First-principles data

Mn3HgTe4 (P1), ε_[010] = -1.5%, uniaxial / r2SCAN / highest zone-centre vibration of the computed cell 191.9 cm⁻¹ / largest spin moment on one atom 4.494 μB / energy relative to the unstrained cell 1.142 meV/atom / uniaxial stress, positive in tension -0.742 GPa
CrAlH6 (R-3) / PBEsol+DMFT / calculated band gap 1.58 eV
Ca2Ga3 (Immm), at the lattice parameters of Ca2Al3 / PBEsol / density of states within about 0.2 eV of the Fermi level 0.596 states/eV per atom / Drude plasma energy (mean over directions) 5.426 eV / resistivity times mean free path, ρλ (mean over directions) 12.85 10⁻¹⁶ Ω m²
In2PbICl5 (P1) / HSE06 / calculated band gap 2.88 eV
LaGd2Al3Te6 (P1) / PBEsol / mean distance from Gd to its 9 nearest neighbours 3.173 Å
ScRhAu2 (P4/mmm), +3% uniaxial strain along [110], other dimensions held / AM05 / density of states within about 0.2 eV of the Fermi level 0.141 states/eV per atom / energy relative to the unstrained cell 10.36 meV/atom / uniaxial stress, positive in tension 6.371 GPa
BTeF (R3m) / r2SCAN+D3(BJ) / density 4.412 g/cm³ / mean distance to the nearest neighbour 1.676 Å / lattice constant a 3.608 Å / mean distance from the Te site to its 3 nearest neighbours 2.319 Å
HfZrGe2As2 (P4mm) / PBEsol / shear modulus (Hill average) 75.84 GPa / Young's modulus (Hill average) 188.9 GPa / elastic constant C11 225.2 GPa / elastic constant C12 75.45 GPa / elastic constant C13 68.21 GPa / elastic constant C33 238.9 GPa
MgGeP2 (I-42d), ε_biax = +2% in the (100) plane / HISS+SOC / calculated band gap 2.47 eV [experiment: unstrained MgGeP2 (sphalerite, F-43m): band gap = 2.0 eV]
MgPbSn2Te4 (P2/m) / SCAN / energy of formation -0.41 eV per atom
WRu3Co2 (P-6m2) / r2SCAN / density 12.68 g/cm³ / mean distance to the nearest neighbour 2.581 Å / lattice constant a 2.699 Å / lattice constant c 12.55 Å / mean distance from the W site to its 12 nearest neighbours 2.702 Å
rock-salt ZrN (Fm-3m), +6.75% shear strain between [001] and [110] / rVV10 / lowest optical phonon at the zone centre (negative if imaginary) 457.5 cm⁻¹